- Ba3Pd2Zn4 (C2/m), Li replacing Zn (Li_Zn) (next to 1 Pd and 2 Zn), 1 in 12: SevenNet-0 (machine-learned potential) ΔE_sub 0.4 eV